Ru2Ge3 in P-4c2 by PET-MAD-S 1.6 (machine-learned potential) → lowest zone-centre optic mode frequency (negative when imaginary) 21.54 cm^-1
N in C2/c by HSE06+D3(BJ) (remark: doubtful: it relaxed to a cell whose proportions differ from the given one's by over 8%) → lowest zone-centre optic mode frequency (negative when imaginary) 30.80 cm^-1
V3Ag2 in I4/mmm by HSE06 → lowest zone-centre optic mode frequency (negative when imaginary) 77.48 cm^-1
InGeCrF6 in P3, #143, ε_[11-20] = -1.5%, uniaxial by rVV10 → lowest zone-centre optic mode frequency (negative when imaginary) 53.25 cm^-1
K2CdSiSe4 in I-42m by PBEsol → lowest zone-centre optic mode frequency (negative when imaginary) 34.74 cm^-1, ε∞ (isotropic average) 4.854, orientationally averaged refractive index in the long-wavelength limit 2.203
MgRuCoSi in F-43m, #216 by SevenNet-0 (machine-learned potential) → lowest zone-centre optic mode frequency (negative when imaginary) 119.6 cm^-1
Zn2PbO4 in Fd-3m, #227 by PBEsol → lowest zone-centre optic mode frequency (negative when imaginary) 96.71 cm^-1
InGaSTe2 in Cc, #9, under biaxial strain of -0.5% in the (001) plane by PBEsol → lowest zone-centre optic mode frequency (negative when imaginary) 35.54 cm^-1
Nb2Al in I4/mmm, #139 by rev-vdW-DF2 → lowest zone-centre optic mode frequency (negative when imaginary) 177.5 cm^-1
ReNiB2 in Amm2, #38 by HSE06 → lowest zone-centre optic mode frequency (negative when imaginary) 125.0 cm^-1
TiPd2 in I4/mmm, #139 by LDA → lowest zone-centre optic mode frequency (negative when imaginary) 146.5 cm^-1
Ta2WMo3 in Amm2, #38 by PET-MAD-S 1.6 (machine-learned potential) → lowest zone-centre optic mode frequency (negative when imaginary) 101.9 cm^-1
CaMnCr4Se8 in F-43m, #216, uniaxial [111] strain of +1%, laterally clamped by PET-OMat-S (machine-learned potential) → lowest zone-centre optic mode frequency (negative when imaginary) 74.71 cm^-1
TlHPbF6 in P1 by PBEsol → lowest zone-centre optic mode frequency (negative when imaginary) 21.69 cm^-1, ε∞ (isotropic average) 3.220, orientationally averaged refractive index in the long-wavelength limit 1.794
GeSi2 in I41/amd, at 1.5 GPa by PBEsol → lowest zone-centre optic mode frequency (negative when imaginary) 92.93 cm^-1, isotropic average of the lattice thermal conductivity tensor at room temperature 58.38 W m⁻¹ K⁻¹, κL (⊥ c, 300 K) 64.72 W m⁻¹ K⁻¹, orientation-averaged phonon thermal conductivity at room temperature for isotopically pure material 66.33 W m⁻¹ K⁻¹
Li2NaTaS4 in P-42m, +4.5% biaxial strain in the (001) plane by r2SCAN → lowest zone-centre optic mode frequency (negative when imaginary) 66.07 cm^-1, ε∞ (isotropic average) 2.495, orientationally averaged refractive index in the long-wavelength limit 1.579, ne − no -0.070
lanthanum sulfide bromide in P4/nmm, #129 by rVV10 → lowest zone-centre optic mode frequency (negative when imaginary) 58.42 cm^-1
PbGe2SeTe2 in P3m1, #156 by r²SCAN+rVV10 → lowest zone-centre optic mode frequency (negative when imaginary) 42.18 cm^-1
Ta2HfC3 in Immm, #71 by PBEsol → lowest zone-centre optic mode frequency (negative when imaginary) 130.4 cm^-1, λep 0.583, electron MFP at room temperature 6.245 nm
Pb3GeSn2 in P3m1, #156 by PBEsol → lowest zone-centre optic mode frequency (negative when imaginary) 20.74 cm^-1
RbNaLiAs in R3m, #160 by PBEsol → lowest zone-centre optic mode frequency (negative when imaginary) 61.30 cm^-1
Ta2NbRu in P4/mmm, -0.75% biaxial strain in the (100) plane by r2SCAN → lowest zone-centre optic mode frequency (negative when imaginary) 123.1 cm^-1
SrPb2O2Br2 in C2/m, #12, at the lattice parameters of SrPb2O2Cl2 by rVV10 → lowest zone-centre optic mode frequency (negative when imaginary) 36.02 cm^-1
CdHg3O4 in Pm, #6, under biaxial strain of +2% in the (010) plane by PET-MAD-S 1.6+D3(BJ) (machine-learned potential) → lowest zone-centre optic mode frequency (negative when imaginary) 44.44 cm^-1